The reaction GeH3SiH3(g) + H* → SiH3* + GeH4(g) (exchange with a surface group; the molecule's Si atom gives one of its own H atoms to the leaving group, and takes the surface's) at a surface Si atom on H/Si(110) (1.25 nm² cell) was studied in r²SCAN+rVV10 (remark: its k-points omit Γ, so the gap may be too wide), where its theoretical thin-slab band gap with surface states for the starting surface equals 2.07 eV, its theoretical band gap of the thin slab at the transition state (surface states included) equals 2.07 eV and its theoretical gap between the highest occupied and lowest unoccupied levels of the reacted thin slab (surface states included, any gaseous product removed) equals 2.06 eV.